Simulation summary

| crystal | symmetry | system | theory | remark | result |
|---|---|---|---|---|---|
| hydroxylated anatase TiO₂(001) with a terminal OH coverage of 4.7 per nm², in which 4.7 OH per nm² have been replaced by Cl | - | reaction OH(surface) + HCl(g) → Cl(surface) + H2O(g), 1.28 nm² cell | r2SCAN+rVV10 | not checked against measurements | mean reaction energy (from 3.1 per nm² up to this coverage) 0.06 eV |
| amorphous InGaZnO4 | - | O atom (bonded to 1 In and 2 Ga; 2.56 Å from the defect) at an O vacancy holding one H (charge -1; as H on metal; the missing O was bonded to 1 In, 1 Ga and 1 Zn; nearest metals Ga at 1.7 Å, Zn at 1.7 Å, In at 2.4 Å, Ga at 2.6 Å and In at 2.9 Å) | HSE06 on r2SCAN geometries | such values missed their lab check; a learned potential made the glass; it may ionize in a larger cell; metals trap two of the electrons, and in HSE06 such forms are almost never as stable as charge +1 | quadrupole coupling C_Q of ¹⁷O 5.83 MHz |
| Cl/Mo(110) at a coverage of 4.8 atoms/nm² | - | recoil ejection of MoCl from the surface, kick along the outward normal to the group MoCl as a whole with ligands that it shared with its neighbours, which has 10 Mo-Mo, 1 Mo-Cl and 2 Cl-Mo bonds to the surface and whose Mo lies 1.82 Å below the highest atom, 0.84 nm² cell at 0 K | r²SCAN | this method missed its lab check on differences between elements' cohesive energies | frozen-atom removal energy (to take neutral MoCl far away with every atom frozen) 8.23 eV |
| indium phosphide InP | F4̄3m, cubic | ordered substitutional alloy with Sb occupying 1/8 of the P sites, neutral In8P7Sb cell of symmetry F-43m, in tension along [111], other stresses relaxed | r²SCAN | - | transverse strain (along [1-10], at 15% tensile strain) -2.0 %; transverse strain (along [1-10], at 17.5% tensile strain) -1.9 %; transverse strain (along [1-10], at 20% tensile strain) -1.5 % |
| α-quartz O₂Si | P3₂21, trigonal | Hf substitutional on Si next to a C substitutional on O, in its lowest form at each charge | r²SCAN | depends on the cell's size; not checked against measurements | relaxation volume (charge +1, Fermi level at the valence band top) 16.4 Å³; relaxation volume (charge +1, Fermi level at the conduction band bottom) 31.3 Å³ |
| a free-standing (101) film of 6 cation layers cut from tetragonal (P42/nmc) ZrO2 | - | indexed on a 3.6 × 3.6 × 5.2 Å cell, with 2 H2O taken up on each face, doped with 2 La for Zr and 1 O vacancy per 45 Å² cell, dopants in the second cation layer | r2SCAN+rVV10 | not checked against measurements; includes a lasting rearrangement of the host | mean change on doping in the bond vectors of cation layer 1 (counted from the face near the dopants) 0.70 Å; mean change on doping in the bond vectors of cation layer 2 (counted from the face near the dopants) 0.48 Å; mean change on doping in the bond vectors of cation layer 3 (counted from the face near the dopants) 0.09 Å; mean change on doping in the bond vectors of cation layer 4 (counted from the face near the dopants) 0.04 Å; mean change on doping in the bond vectors of cation layer 5 (counted from the face near the dopants) 0.02 Å; mean change on doping in the bond vectors of cation layer 6 (counted from the face near the dopants) 0.01 Å |
| HfZrO4 | Pc | La on Zr's site next to Sc on Hf's site, an ordered alloy, in its lowest form at each charge | HSE | not checked against measurements | change in formation energy at a hydrostatic volume change of -1.5% (charge 0) 267 meV; change in formation energy at a hydrostatic volume change of +1.5% (charge 0) -262 meV; change in formation energy at -2% biaxial strain in the (001) plane (charge 0) 375 meV; change in formation energy at +2% biaxial strain in the (001) plane (charge 0) -356 meV; change in formation energy at -1% strain under uniaxial stress along [100] (charge 0) 75 meV; change in formation energy at +1% strain under uniaxial stress along [100] (charge 0) -73 meV |
| amorphous indium gallium oxide with an atomic In:Ga ratio of 2:1 | - | O atom (bonded to 2 In and 1 Ga at 1.83 to 2.20 Å), defect-free, quenched sample 3 | r2SCAN with semicore states | such values missed their lab check; a learned potential made the glass; the sign means little, as η is near 1 | quadrupole coupling C_Q of ¹⁷O -4.44 MHz |
| amorphous Si₃N₄ functionalized with NH₂ (4.3/nm²) and NH (4.3/nm²) | - | etch step (*N)2(*NH)Si(OH) + H2O(g) → (*N)(*NH)Si(OH)2 + *NH (H2O breaking the Si-N back bond (to *N)), at the Si that starts bonded to O at 1.64, N at 1.71, N at 1.79 and N at 1.86 Å, whose 1.86 Å bond breaks, 1.16 nm² cell | r2SCAN+rVV10 | this method missed its lab check on barriers; a higher saddle may lie on the way; its edge-sharing tetrahedra may be unusually reactive; one patch of a glass that a learned potential made; one site of one small amorphous model; the surface is metastable, as it has a lower form | activation barrier (from the adsorbed state) 1.55 eV; transition-state energy (relative to the separated reactants) 0.78 eV; reverse barrier 2.72 eV |
| monoclinic HfO₂ | - | S substitutional on O next to a Mg substitutional on Hf, charge +2, on the O site with 3 Hf at 2.04 to 2.14 Å, atom: Hf with 6 O at 2.02 to 2.24 Å and 1 S at 2.64 Å, 2.3 Å from the defect | r2SCAN ΔSCF | such values missed their lab check, which had only other elements; the frozen core may make Hf's shifts 10 to 20% too large | core-level Hf 4f binding-energy shift (relative to the perfect crystal) 0.46 eV; initial-state part of the Hf 4f shift (relative to the perfect crystal) 0.55 eV; final-state (screening) part of the Hf 4f shift (relative to the perfect crystal) -0.09 eV |
| reduction [TeO₂F₂(OH)₂]²⁻ + 2 H⁺ + 2 e⁻ = [TeO₂F₂]²⁻ + 2 H₂O in aqueous solution | - | - | r2SCAN-D4/SMD//B3LYP-D4 with no outer waters | the same calculation in ωB97M-V/SMD missed its lab check; the method's mean absolute error on like measurements is 0.26 V | standard reduction potential vs SHE 0.92 V |
| Cu | Fm-3m | cleavage through a sheet of Sn on Cu sites in the (111) plane, 6.03 Sn per nm² or 1 per 3 primitive cells of the plane, neutral cell, cut between atomic planes 2.06 Å apart | RPBE on rescaled r2SCAN geometries | not checked against measurements | relaxed work of separation (both faces together) 1.151 J/m² |
| subsurface interstitial P under the Si-terminated PtSi(011) surface | - | axes b < a < c, 1.3 P atoms/nm², most stable site 2.37 to 4.73 Å deep | RPBE on rescaled rev-vdW-DF2 geometries | the same calculation in rev-vdW-DF2 missed its lab check on pure metals; metastable, as a structure with a displaced host atom lies lower | absorption energy (P taken from gaseous PH3 minus 3/2 H2, negative if exothermic) 3.17 eV; energy relative to P on the surface 3.15 eV |
| slab of Ge(111) whose top-layer atoms are each capped with one H | - | etch step (*Ge)GeH3 + HF(g) + H2O(g) → *GeH + GeH3F(g) + H2O(g) (HF breaking the last Ge-Ge back bond, with H2O as the proton's relay), 1.25 nm² cell | RPBE//r2SCAN+rVV10 | not checked against measurements | co-adsorption energy of both molecules before reaction (negative if bound) -0.23 eV; reaction energy (from the separated reactants to the separated products) -0.09 eV; reaction energy (from the separated reactants to the adsorbed products, before desorption) 0.04 eV; desorption energy of both gaseous products -0.13 eV |
| the reaction Cu(hfac)(cod)* → Cu(hfac)* + cod* on Al/Cu-terminated θ-CuAl2(101) | - | cod: 1,5-cyclooctadiene, hfac: hexafluoroacetylacetonate | harmonic transition-state theory on r2SCAN+rVV10//rev-vdW-DF2 | the same calculation in rev-vdW-DF2 missed its lab check on barriers; it probably has a faster way to split | log10 of the forward rate constant in s⁻¹ (200 °C) 7.6; log10 of the forward rate constant in s⁻¹ (300 °C) 8.7; log10 of the forward rate constant in s⁻¹ (400 °C) 9.4; log10 of the backward rate constant in s⁻¹ (300 °C, per site at unit coverages) 5.0; log10 of the reaction probability per collision from the gas (300 °C) 0.0 |
| c-Si | - | interstitial Ca atom, charge 0, spin 1, about C3v symmetry, nucleus: Si with 4 Si at 2.35 to 2.36 Å, 5.99 Å from the atom with the most spin, mean of 3 alike | DD-PBE0 on HSE06 geometries | probably depends on the cell's size | net spin on the atom (in its Voronoi cell) 0.008 electrons |